Calculated properties

PdAsP in Cc by r2SCAN (remark: doubtful: it includes the strain energy of another functional's geometry) → energy of mixing from PdAs2 and PdP2 in the C2/c structure 19.37 meV/atom